Simulation summary

[r2SCAN] C15 ZrV₂: density of states within about 0.4 eV of the Fermi level = 1.954 states/eV per atom
[PBEsol] HfCoNiSi2 (I-4m2), Fe substituting for Co, 1 in 5: density of states within about 0.4 eV of the Fermi level = 0.649 states/eV per atom
[r2SCAN] ScGeSbTe₄ (#8) (remark: doubtful): density of states within about 0.4 eV of the Fermi level = 0.090 states/eV per atom
[PBE] MoN (#194), O-on-N substitution, with 6.25% oxygen: density of states within about 0.4 eV of the Fermi level = 0.479 states/eV per atom
[PBE] CrMoN₂ (#156): density of states within about 0.4 eV of the Fermi level = 0.567 states/eV per atom
[PBEsol] CoPtNi (#107), neutral Ni-on-Co antisite, 27-atom host supercell: density of states within about 0.4 eV of the Fermi level = 1.201 states/eV per atom, spin polarisation near the Fermi level = -56.70 %, net spin moment of the cell = 24.04 μB, largest spin moment on one atom = 1.828 μB
[optB88-vdW] Pt₂GeSi (#6): density of states within about 0.4 eV of the Fermi level = 0.271 states/eV per atom
[optB88-vdW] Co₂NiSi₆ (#12), Zn-on-Ni substitution, sublattice concentration 1/4: density of states within about 0.4 eV of the Fermi level = 0.217 states/eV per atom
[PBEsol] In₂AlN₂P (#156), Se-on-P substitution (next to 3 Al and 1 In), sublattice concentration 1/6: density of states within about 0.4 eV of the Fermi level = 0.091 states/eV per atom
[PBEsol] RuIr₃Ni₂Si₃ (#156), Al-on-Ir substitution (next to 3 Ni, 1 Ru and 6 Si), sublattice concentration 1/12: density of states within about 0.4 eV of the Fermi level = 0.699 states/eV per atom
[LDA] Sc4Ir7Si6 (Im-3m), Hf substituting for Sc, 1 in 8: density of states within about 0.4 eV of the Fermi level = 0.426 states/eV per atom
[r2SCAN] Ba₂FeNbO₆ (#123): density of states within about 0.4 eV of the Fermi level = 0.115 states/eV per atom, spin polarisation near the Fermi level = -39.35 %, largest spin moment on one atom = 3.994 μB
[r²SCAN+D3(BJ)-ATM] TiSTe, neutral Ti vacancy in a sheet, under +3% of biaxial strain in its plane, 36-atom cell (remark: doubtful): density of states within about 0.4 eV of the Fermi level = 0.231 states/eV per atom
[PBE] Pt2Sn3 (P63/mmc), neutral Pt vacancy, 30-atom cell (remark: doubtful): density of states within about 0.4 eV of the Fermi level = 0.307 states/eV per atom
[r2SCAN] Pt₈GeSi₃ (#12), Ga-on-Si substitution (site 1 of 2), with 16.7% gallium: density of states within about 0.4 eV of the Fermi level = 0.275 states/eV per atom
[PBE] rocksalt HfN: density of states within about 0.4 eV of the Fermi level = 0.312 states/eV per atom
[r2SCAN] HfZrNbTe₆, atomically thin sheet (remark: doubtful): density of states within about 0.4 eV of the Fermi level = 0.425 states/eV per atom
[PBEsol] rutile CrO₂ (#136), neutral Cr vacancy, 24-atom host supercell: density of states within about 0.4 eV of the Fermi level = 0.379 states/eV per atom, spin polarisation near the Fermi level = 77.49 %, net spin moment of the cell = 9.999 μB, largest spin moment on one atom = 1.453 μB
[PBEsol] Pt4Pd (C2/m), Ni substituting for Pt (next to 2 Pd and 10 Pt), under +0.5% of biaxial strain in the (001) plane ({311} on the underlying cubic axes), 12.5% Ni: density of states within about 0.4 eV of the Fermi level = 1.485 states/eV per atom, spin polarisation near the Fermi level = -13.89 %, net spin moment of the cell = 1.83 μB, largest spin moment on one atom = 0.752 μB
[WC] MgSn3Se4 (Pm-3m): density of states within about 0.4 eV of the Fermi level = 0.074 states/eV per atom, shear modulus (Hill average) = 30.15 GPa, Young's modulus (Hill average) = 76.88 GPa, highest zone-centre vibration of the computed cell = 102.8 cm⁻¹, Poisson's ratio (Hill average) = 0.275, longitudinal speed of sound in a polycrystal = 4.163 km/s
[LDA] LaCoO3 (R-3c): density of states within about 0.4 eV of the Fermi level = 0.647 states/eV per atom
[LDA] ScCu₂N₂I (#187), neutral Sc vacancy, 24-atom host supercell (remark: doubtful: a reported test of magnetic order or of stability may not show what is said of it): density of states within about 0.4 eV of the Fermi level = 0.538 states/eV per atom
[LDA] LiLaCdP₂ (#47): density of states within about 0.4 eV of the Fermi level = 0.312 states/eV per atom
[PBEsol] GeSiCSn (#156), neutral Sn-on-Ge antisite, 36-atom host supercell: density of states within about 0.4 eV of the Fermi level = 0.113 states/eV per atom
[PBEsol] Ni₂B (#140), N-on-B substitution, sublattice concentration 1/8: density of states within about 0.4 eV of the Fermi level = 0.667 states/eV per atom
[WC] MnPtSb (#131), Cu-on-Mn substitution, with 25% copper: density of states within about 0.4 eV of the Fermi level = 0.495 states/eV per atom, spin polarisation near the Fermi level = -15.24 %, net spin moment of the cell = 13.29 μB, largest spin moment on one atom = 4.003 μB
[PBEsol] RuCuAl₄ (#97), neutral Cu vacancy, 24-atom host supercell: density of states within about 0.4 eV of the Fermi level = 0.509 states/eV per atom
[r²SCAN+D3(BJ)] HfSSe (#187) (remark: doubtful: the average over energy may be far from the value at the Fermi level itself, and can even change the other way): density of states within about 0.4 eV of the Fermi level = 0.117 states/eV per atom
[LDA] SnSiGe₂ (#156), vanadium-on-Sn substitution, 1-in-9 doping, with +2% equibiaxial strain parallel to (0001): density of states within about 0.4 eV of the Fermi level = 0.188 states/eV per atom, spin polarisation near the Fermi level = 28.92 %, net spin moment of the cell = 1.106 μB, largest spin moment on one atom = 1.044 μB
[PBEsol] Na₂NBr (#187), C-on-N substitution, sublattice concentration 1/8: density of states within about 0.4 eV of the Fermi level = 0.268 states/eV per atom
[PBE] CoAuSe₄ (#14): density of states within about 0.4 eV of the Fermi level = 0.529 states/eV per atom
[LDA] Mg₃Cu₅ (#21): density of states within about 0.4 eV of the Fermi level = 0.296 states/eV per atom